CdOHCl in R3m
functional: r2SCAN+rVV10
magnetic moment per atom: 0.0 μB/atom

TiBe4N4 in P2/c
functional: r2SCAN
magnetic moment per atom: 0.0 μB/atom

Nb2CP MAX phase
functional: r2SCAN
magnetic moment per atom: 0.0 μB/atom

Al5O6(AsO4) in Pmn21
functional: r2SCAN
magnetic moment per atom: 0.0 μB/atom

HgAgNb2Ti4 in Pmmm
functional: r2SCAN+rVV10
remark: the magnetic order is undecided
magnetic moment per atom: 0.0 μB/atom

Mg5Sc in P3m1
functional: r2SCAN
remark: the magnetic order is undecided
magnetic moment per atom: 0.0 μB/atom

BiAsTe3 in C2/m
functional: r2SCAN+rVV10
magnetic moment per atom: 0.0 μB/atom

TiO in Pm-3m
functional: r2SCAN
magnetic moment per atom: 0.2 μB/atom

Mo2TaSb in P4/nmm
functional: r2SCAN
magnetic moment per atom: 0.0 μB/atom

Fe4PrAs12 in Im-3
functional: r2SCAN
remark: 4f moments left out; the magnetic order is undecided
magnetic moment per atom: 0.1 μB/atom
experiment: saturation moment per atom 0.135 μB (filled skutterudite, single crystal, 2 K, in 5.5 T field)

Pt5Si4 in P-3m1
functional: r2SCAN
magnetic moment per atom: 0.0 μB/atom

Cu3LuO6 in C2/m
functional: r2SCAN
magnetic moment per atom: 0.0 μB/atom